Simulation summary

| Crystal | System | Theory | Remark | IR intensity per cell with the field normal to the surface [km/mol] |
|---|---|---|---|---|
| α-cristobalite SiO2(101) with a single-silanol density of 4.9 nm⁻² | band of the O-H stretch of OH bonded to Si (one mode per cell) at the reacting site after the step Ta-O-H* + HfCl4 → Ta-O-HfCl3* + HCl (earlier: TaCl5 binds at O-H and loses Cl as HCl, then H2O replaces the grafted group's Cl with OH, releasing HCl (four times)), 1.6 nm² cell | r2SCAN+rVV10 | not checked against measurements; the product may have lower forms | 3.6 |